compound, space group, method, remark, E_form [eV/atom]
Mg-Cu-Au compound Mg2Cu3Au, No. 166, r²SCAN+D4, doubtful: it includes the strain energy of another functional's geometry, -0.21
sodium rubidium tin iodide (NaRbSn2I6), No. 123, PET-OMat-S (machine-learned potential), -, -0.89